B<sub>7</sub>AsO<sub>12</sub> (P2<sub>1</sub>/c) by r²SCAN → density 2.16 g/cm³, energy above competing phases 34 meV/atom, cohesive energy 6.36 eV/atom
Al<sub>4</sub>Ni<sub>4</sub>Co<sub>3</sub>Si<sub>14</sub> (R-3m) by r²SCAN → density 4.29 g/cm³, energy above competing phases 54 meV/atom, cohesive energy 4.84 eV/atom, states at Fermi level 0.26 per eV per atom
Sn<sub>2</sub>Hf<sub>3</sub>C<sub>2</sub> (R-3m) by r²SCAN → density 11.08 g/cm³, cohesive energy 6.56 eV/atom, states at Fermi level 0.252 per eV per atom
BaAgCuSiSe4 (I-4) by r²SCAN → density 5.41 g/cm³, energy above competing phases 23 meV/atom, cohesive energy 3.86 eV/atom
GaNiSi (F-43m) by r²SCAN → density 6.26 g/cm³, energy above competing phases 24 meV/atom, cohesive energy 4.40 eV/atom, states at Fermi level 0.30 per eV per atom
Zn<sub>4</sub>Ba<sub>4</sub>Ge<sub>19</sub> (R3c) by r²SCAN → density 5.82 g/cm³, energy above competing phases -25 meV/atom, cohesive energy 3.60 eV/atom
W<sub>3</sub>Ni<sub>2</sub>O<sub>8</sub> (P6<sub>3</sub>mc) by r2SCAN+U → density 9.21 g/cm³, energy above competing phases 129 meV/atom
Al<sub>2</sub>Ir<sub>2</sub>Lu<sub>3</sub>Dy<sub>5</sub> (F-43m) by r²SCAN → density 9.95 g/cm³, states at Fermi level 0.49 per eV per atom